DFT results

Within DFT-r2SCAN, Cu2In3Sn (space group P-4m2, #115) is found to have a density of 7.75 g/cm³, an energy above competing phases of 11 meV/atom, a cohesive energy of 3.08 eV/atom and a states at Fermi level of 0.32 per eV per atom.

Within r²SCAN+rVV10, Ba2AuP (space group I41/amd) is found to have a density of 5.81 g/cm³, an energy above competing phases of 126 meV/atom and a cohesive energy of 3.92 eV/atom.

Within DFT-r2SCAN, Zn2Si2As3P (space group C2) is found to have a density of 4.42 g/cm³, an energy above competing phases of 3 meV/atom and a cohesive energy of 3.33 eV/atom.

CsCuZrSe3 (space group Cmcm, #63) was studied in r²SCAN+rVV10, where its density equals 5.50 g/cm³, its energy above competing phases equals -87 meV/atom and its cohesive energy equals 4.50 eV/atom.

RbNa2PO4 (space group Pna21, #33) was studied in DFT-r2SCAN, where its density equals 3.27 g/cm³, its energy above competing phases equals -6 meV/atom and its cohesive energy equals 4.58 eV/atom.

Ga2SnTe4 (space group I422, #97) was studied in r²SCAN+rVV10, where its density equals 5.92 g/cm³, its energy above competing phases equals 61 meV/atom and its cohesive energy equals 3.09 eV/atom.

Within r²SCAN+rVV10, Li5MgPd3GeSb2 (space group Imm2, #44) is found to have a density of 6.23 g/cm³, an energy above competing phases of 50 meV/atom, a cohesive energy of 3.37 eV/atom and a states at Fermi level of 0.31 per eV per atom.

When PtSn (P63/mmc) is measured, the density is 13.18 g/cm³ (niggliite, nickeline group). NiAs-type PtSn (space group P63/mmc, #194) was studied in DFT-r2SCAN, where its density equals 12.84 g/cm³, its energy above competing phases equals -84 meV/atom, its cohesive energy equals 5.08 eV/atom and its states at Fermi level equals 0.34 per eV per atom.

Within DFT-r2SCAN, Sc2Mo2C3 (space group C2/m, #12) is found to have a density of 5.79 g/cm³, an energy above competing phases of -65 meV/atom, a cohesive energy of 6.55 eV/atom and a states at Fermi level of 0.32 per eV per atom.

Ca2PbSiO4I2 (space group P-1) was studied in r²SCAN+rVV10, where its density equals 4.89 g/cm³, its energy above competing phases equals 60 meV/atom and its cohesive energy equals 5.18 eV/atom.

Within DFT-r2SCAN, Sc3P2S (space group P-3m1, #164) is found to have a density of 3.43 g/cm³, an energy above competing phases of 10 meV/atom, a cohesive energy of 5.52 eV/atom and a states at Fermi level of 0.24 per eV per atom.

NaLiPbSnBi6 (space group P21/m, #11) was studied in r²SCAN+rVV10, where its density equals 8.66 g/cm³, its energy above competing phases equals 58 meV/atom, its cohesive energy equals 2.56 eV/atom and its states at Fermi level equals 0.25 per eV per atom.

MnVO3 (space group Cc) was studied in DFT-r2SCAN, where its density equals 5.07 g/cm³, its energy above competing phases equals 46 meV/atom and its cohesive energy equals 5.64 eV/atom.

Within r²SCAN+rVV10, Rb7Na3Er4GeF24 (space group R3, #146) is found to have a density of 4.64 g/cm³ and an energy above competing phases of 64 meV/atom.

Na3Au5S4 (space group Ccce, #68) was studied in DFT-r2SCAN, where its density equals 7.08 g/cm³, its energy above competing phases equals -3 meV/atom and its cohesive energy equals 3.30 eV/atom.

Cu4VO5 (space group P1, #1) was studied in DFT-r2SCAN, where its density equals 5.38 g/cm³, its energy above competing phases equals 30 meV/atom, its cohesive energy equals 4.69 eV/atom and its states at Fermi level equals 0.29 per eV per atom.

Within DFT-r2SCAN, LiZn3 (space group R32, #155) is found to have a density of 5.81 g/cm³, a cohesive energy of 1.67 eV/atom and a states at Fermi level of 0.199 per eV per atom.

Within DFT-r2SCAN, rippite (KNbSi2O7) is found to have a density of 3.19 g/cm³, an energy above competing phases of -12 meV/atom and a cohesive energy of 6.26 eV/atom.

Ba2CuTeO6 (space group P-1, #2) was studied in r²SCAN+U, where its density equals 6.56 g/cm³.

Sc3MoO6 (space group R-3, #148) was studied in r²SCAN+U, where its density equals 4.50 g/cm³ and its energy above competing phases equals 18 meV/atom.

Ta2MoO6 (space group P42/mnm, #136) was studied in DFT-r2SCAN, where its density equals 8.63 g/cm³ and its cohesive energy equals 6.91 eV/atom.

When Mg2SiO4 (olivine, Pnma) is measured, the density is 3.2136 g/cm³ (298 K, X-ray diffraction). Mg2SiO4 (space group Cmc21, #36) was studied in DFT-r2SCAN, where its density equals 3.85 g/cm³, its energy above competing phases equals 208 meV/atom and its cohesive energy equals 5.65 eV/atom.

Within DFT-r2SCAN, LiTiPtIn (space group P4/nmm, #129) is found to have a density of 9.11 g/cm³, an energy above competing phases of 206 meV/atom, a cohesive energy of 4.13 eV/atom and a states at Fermi level of 0.36 per eV per atom.

Within r²SCAN+rVV10, AuBSe2 (space group I-42d, #122) is found to have a density of 8.10 g/cm³, an energy above competing phases of 209 meV/atom and a cohesive energy of 3.83 eV/atom.